Compound; Space group; Method; Remark; Result
ZnTe(110) [F-43m] covered by CsBr(110) [Pm-3m]; -; r2SCAN+rVV10; -; "W_sep 0.224 J/m2; minimum distance across the interface d_min 3.97 Å; dipole potential step across the interface -0.180 eV"
CuInTiTe3 (copper indium titanium telluride); P21/m, #11; r2SCAN; -; "crystallographic density Dx 6.25 g/cc; E_coh 3.46 eV/atom; DOS at the Fermi level 0.10 per eV per atom"
PdGe(101) [Pnma] covered by W(110) [Im-3m], coincidence cell 2; -; r2SCAN+rVV10; -; "W_sep 3.76 J/m2; minimum distance across the interface d_min 2.45 Å; CPD 0.145 eV"
BaTe(100) [Fm-3m]/InP(110) [F-43m]; -; r2SCAN+rVV10 with HSE06 band edges; -; "barrier height for holes going from BaTe to InP -0.0173 eV; barrier height for electrons going from InP to BaTe 0.644 eV"
a-SiO2 with a PtRu metal gate; -; r2SCAN with HSE06 band edges; "a learned potential made the glass; doubtful"; Schottky barrier to the valence band 4.31 eV
HgF2(100) [Fm-3m]/Sr2TiO4(001) [I4/mmm]; -; r2SCAN+rVV10 with HSE06 band edges; -; "barrier height for holes going from HgF2 to Sr2TiO4 0.271 eV; barrier height for electrons going from Sr2TiO4 to HgF2 -0.778 eV"
CaI2(0001) [P-3m1]/Ba2Bi2O5(10-1) [P21/c]; -; r2SCAN+rVV10 with HSE06 band edges; -; "barrier height for holes going from CaI2 to Ba2Bi2O5 -2.15 eV; barrier height for electrons going from Ba2Bi2O5 to CaI2 -0.603 eV"
P4/nmm WO3(001) on I41/amd TiO2(112); -; r2SCAN+rVV10 with HSE06 band edges; -; "barrier height for holes going from WO3 to TiO2 0.0344 eV; barrier height for electrons going from TiO2 to WO3 -1.89 eV"
Fm-3m LiI(100) on R3m InSe(0001); -; r2SCAN+rVV10 with HSE06 band edges; -; "barrier height for holes going from LiI to InSe -0.538 eV; barrier height for electrons going from InSe to LiI 3.30 eV"
B6As(10-11) [R-3m]/MgS(100) [Fm-3m]; -; r2SCAN+rVV10 with HSE06 band edges; -; "barrier height for holes going from B6As to MgS 1.10 eV; barrier height for electrons going from MgS to B6As 0.656 eV"
CdBr2(0001) [P63mc] [4H polytype] covered by Co2MnSi(111) [Fm-3m]; -; r2SCAN+rVV10; -; minimum distance across the interface d_min 2.45 Å
Pnma Ni3B(001) on P63mc GaN(10-10); -; r2SCAN+rVV10; -; "minimum distance across the interface d_min 1.44 Å; dipole potential step across the interface 1.11 eV"